Calculated properties

With PBEsol, we obtain for ordered HgS0.5Se0.5 (Cm, monoclinic) (+1.2% biaxial strain in the (001) plane) a longest distance from Se to its first shell of neighbours of 2.672 Å and a strain normal to the (001) plane of -1.555 %. With PBE+D3(BJ), we obtain for GaInSSe (Pm, monoclinic) (+1.5% uniaxial strain along [100]) a longest distance from Se to its first shell of neighbours of 2.629 Å and a mean transverse strain of -0.379 %. Calculations on Cd3SeTe2 (Imm2) (+1.5% biaxial strain in the (010) plane) with r2SCAN yield a longest distance from Se to its first shell of neighbours of 2.720 Å and a strain normal to the (010) plane of -1.357 %. Calculations on antimonselite (diantimony triselenide) (+1% biaxial strain in the (100) plane) with r2SCAN+D3(BJ) yield a longest distance from Se to its first shell of neighbours of 2.809 Å and a strain normal to the (100) plane of -0.923 %. Calculations on W3ZrSe8 (Pmm2) (+1% uniaxial strain along [001]) with PBE+D3(BJ) yield a longest distance from Se to its first shell of neighbours of 2.690 Å and a mean transverse strain of -0.170 %. Calculations on Cd2SeTe2Zn (Imm2, orthorhombic) (+1% biaxial strain in the (100) plane) with r2SCAN yield a longest distance from Se to its first shell of neighbours of 2.695 Å and a strain normal to the (100) plane of -0.853 %. With PBE, we obtain for IMnSbSe2 (C2/m, monoclinic) (+4.5% biaxial strain in the (001) plane) a longest distance from Se to its first shell of neighbours of 2.940 Å and a strain normal to the (001) plane of -2.888 %. With rev-vdW-DF2, we obtain for ordered MoS0.25Se1.75 (Pm, monoclinic) (+1.5% biaxial strain in the (001) plane) a longest distance from Se to its first shell of neighbours of 2.560 Å and a strain normal to the (001) plane of -0.729 %. With PBEsol, we obtain for PbSSeSn (Pmm2, orthorhombic) a longest distance from Se to its first shell of neighbours of 3.016 Å. With PBEsol, we obtain for FeKSe2 (C2/c, monoclinic) (-1.5% biaxial strain in the (001) plane) a longest distance from Se to its first shell of neighbours of 2.314 Å and a strain normal to the (001) plane of 0.457 %. Calculations on Se2Te2Zr5 (C2/m, monoclinic) (+2% biaxial strain in the (100) plane) with LDA yield a longest distance from Se to its first shell of neighbours of 2.820 Å and a strain normal to the (100) plane of -1.689 %. Calculations on CuInSe2 (Pmn21) with PBE yield a longest distance from Se to its first shell of neighbours of 2.712 Å. Calculations on Cr2FeSe4 (C2/m, monoclinic) (-1.5% biaxial strain in the (010) plane) with LDA yield a longest distance from Se to its first shell of neighbours of 2.492 Å and a strain normal to the (010) plane of 1.355 %. Calculations on ordered SnS1.5Se0.5 (Pm, monoclinic) (+2% biaxial strain in the (100) plane) with PBE+D3(BJ) yield a longest distance from Se to its first shell of neighbours of 2.712 Å and a strain normal to the (100) plane of -2.113 %. Calculations on SnGe3SSe3 (Pm) (-1.5% uniaxial strain along [001]) with rev-vdW-DF2 yield a longest distance from Se to its first shell of neighbours of 2.832 Å and a mean transverse strain of 0.340 %. With r2SCAN, we obtain for GeSc2SeTe3 (Imm2, orthorhombic) (at 1 GPa) a longest distance from Se to its first shell of neighbours of 2.890 Å and a change in volume of -2.262 %. Calculations on SnGeSe2 (Pmc21) with rev-vdW-DF2 yield a longest distance from Se to its first shell of neighbours of 2.841 Å. With PBEsol, we obtain for Ge3PbSe4 (Cm, monoclinic) (-1% biaxial strain in the (010) plane) a longest distance from Se to its first shell of neighbours of 3.079 Å and a strain normal to the (010) plane of 0.530 %. Calculations on Pb6SSe2Te3 (C2/m, monoclinic) (+3.6% biaxial strain in the (001) plane) with PBEsol yield a longest distance from Se to its first shell of neighbours of 3.105 Å and a strain normal to the (001) plane of -4.044 %. With r2SCAN+rVV10, we obtain for Mo4SSe3Te4 (Pm, monoclinic) (-2.4% uniaxial strain along [010]) a longest distance from Se to its first shell of neighbours of 2.569 Å and a mean transverse strain of 0.479 %. Calculations on CdSSeZn (Pmm2, orthorhombic) (+2% biaxial strain in the (010) plane) with PBE yield a longest distance from Se to its first shell of neighbours of 2.679 Å and a strain normal to the (010) plane of -1.556 %. With rev-vdW-DF2, we obtain for ordered SnS0.5Se0.5 (Amm2, orthorhombic) (-0.5% biaxial strain in the (001) plane) a longest distance from Se to its first shell of neighbours of 2.952 Å and a strain normal to the (001) plane of 0.145 %. With PBE+D3(BJ), we obtain for ordered SnS1.75Se0.25 (Cm, monoclinic) (-2% uniaxial strain along [001]) a longest distance from Se to its first shell of neighbours of 2.694 Å and a mean transverse strain of 0.582 %. With PBEsol, we obtain for Ga6Se7 (P21/m, monoclinic) (at 8 GPa) (remark: doubtful) a longest distance from Se to its first shell of neighbours of 2.663 Å. With PBEsol, we obtain for ordered MgS0.25Se0.75 (Pm, monoclinic) (-2.4% uniaxial strain along [001]) a longest distance from Se to its first shell of neighbours of 2.581 Å and a mean transverse strain of 0.883 %. With PBEsol, we obtain for CuSe2Y (P21/c, monoclinic) (+3% biaxial strain in the (100) plane) a longest distance from Se to its first shell of neighbours of 2.627 Å and a strain normal to the (100) plane of -3.301 %. With PBE, we obtain for BaNiOSe (Cmcm) (-0.5% uniaxial strain along [100]) a longest distance from Se to its first shell of neighbours of 2.346 Å and a mean transverse strain of 0.141 %. Calculations on Pb2Se4Si (P21/c, monoclinic) (+3% uniaxial strain along [001]) with r2SCAN yield a longest distance from Se to its first shell of neighbours of 2.291 Å and a mean transverse strain of -1.039 %. With PBE+D3(BJ), we obtain for ordered WS1.5Se0.5 (Pmm2, orthorhombic) a longest distance from Se to its first shell of neighbours of 2.529 Å. Calculations on Cd6S5Se (Cm, monoclinic) (+3% biaxial strain in the (001) plane) with PBEsol yield a longest distance from Se to its first shell of neighbours of 2.649 Å and a strain normal to the (001) plane of -3.854 %. With PBE+D3(BJ), we obtain for Mo3WSe8 (Imm2) (+3.6% biaxial strain in the (010) plane) a longest distance from Se to its first shell of neighbours of 2.561 Å and a strain normal to the (010) plane of -1.373 %. Calculations on Ge2Na2Se5 (Cmcm, orthorhombic) with PBEsol yield a longest distance from Se to its first shell of neighbours of 2.397 Å.